First-principles data

| Compound | Symmetry | Method | Bulk modulus [GPa] |
|---|---|---|---|
| AlInAg6 | #123 | r²SCAN | 100 |
| YAu4ZnAl2 | R-3m | r²SCAN | 112 |
| TiBa2S4 | #62 | r2SCAN+rVV10 | 39 |
| GaNiTm | #62 | r²SCAN | 107 |
| NiScF5 | C2/c | r2SCAN+U | 109 |
| GaRu5Mg2B2 | #26 | r²SCAN | 199 |
| GaRuMg2 | #194 | r²SCAN | 92 |
| Hf2InN | R3m | r²SCAN | 154 |